First-principles data

* NbMoCuAl3 [P63mc]: HSE06 (remark: doubtful: it includes the strain energy of another functional's geometry) mixing enthalpy with respect to P63/mmc Nb2CuAl3 and P63/mmc Mo2CuAl3 -19.76 meV per atom
* NbW4Mo [C2/m], (100) surface, t_film = 11.7 Å: SG4 (remark: doubtful: it includes the strain energy of another functional's geometry) specific surface energy 3.87 J m⁻²
* Co2Ga2Sn [P-3m1], (0001) surface, t_film = 4.9 Å: HSE06 (remark: doubtful: it includes the strain energy of another functional's geometry) specific surface energy 1.52 J m⁻²
* Sc4GaC2Bi [P-6m2]: PET-OMat-S (machine-learned potential) formation enthalpy -0.62 eV per atom
* Hf3Zr2SSe9 [P3m1], point defect Zr_{Hf}⁰ (site 1 of 3), 45-atom simulation cell, with respect to the elemental phases: r²SCAN+D3(BJ)-ATM defect formation energy -0.06 eV
* CaAuBi2 [P4/nmm], (101) surface, t_film = 12.6 Å: r2SCAN near-Fermi-level density of states (DOS, window half-width ≈ 0.2 eV) 0.357 states/eV per atom
* modified spinel Zn2SiO4, point defect Au_{Si}, 1 out of 4: PBEsol (remark: doubtful: the moment doesn't fit the electron count, so bands are partly filled on this k-mesh) total magnetization of the cell 0.500 μB, max. atomic spin moment ms 0.116 μB
* Cu2ZrS3 [C2/m], (001) surface, t_film = 12.8 Å: HSE06 calculated Eg 1.46 eV
* Zr2O [Pnnm]: r²SCAN+rVV10 volume 15.8 Å³ per atom
* BaCaAs2 [P-6m2], (11-20) surface, t_film = 7.1 Å: rev-vdW-DF2 (remark: doubtful: the cells may differ in a second way, such as a distortion that only some of them made, so their differences needn't come from the stated change) WF 2.91 eV
* ScNiGa [Imma]: PBEsol near-Fermi-level density of states (DOS, window half-width ≈ 0.4 eV) 0.726 states/eV per atom
* Cs2PbPdCl6 [Fm-3m], neutral Pb-on-Pd antisite, 40-atom cell, from the pure elements: PBEsol defect formation energy -1.38 eV